DFT results

According to r2SCAN+rVV10, V6CrOs4Ru (Imm2) has an average volume per atom of 13.2 Å3/atom.